Calculated properties

Crystal	Symmetry	System	Theory	Remark	Result
Ni5Pt4Mn4	I4/m	-	r2SCAN meta-GGA	not the ground state	density 12.53 g/cm³; mean distance to the nearest neighbour 2.520 Å; lattice constant a 9.570 Å; lattice constant c 3.744 Å; mean distance from Mn to its 12 nearest neighbours 2.659 Å
SrCoAsO6	P312	-	r2SCAN meta-GGA	-	largest spin moment on one atom 1.337 μB
(11-20) PbPdF6 surface	R-3m	7.3 Å film	r2SCAN meta-GGA	-	surface energy 0.20 J/m2
SnAuPd2	P4/mmm	neutral Au antisite on the Pd site, 32-atom cell, from the pure elements	BEEF-vdW	doubtful: it relaxed to a cell whose proportions differ from the given one's by over 8%	formation energy 0.82 eV
(001) V2Ti3N4 surface	C2/m	12.4 Å film	DFT-LDA	-	density of states within about 0.2 eV of the Fermi level 0.650 states/eV per atom
LaOH	F-43m	(110) surface, 11.9 Å film	HSE12s	-	theoretical band gap 4.24 eV
Chevrel phase Mo6CeS8	-	-	DFT (PBEsol)	-	theoretical widest gap near the Fermi level 0.248 eV; theoretical gap between filled and empty levels 0.248 eV
Al12W	Im-3	Si-for-Al substitution, 1 in 24	PET-OMAD-S (machine-learned potential)	-	substitution energy 0.06 eV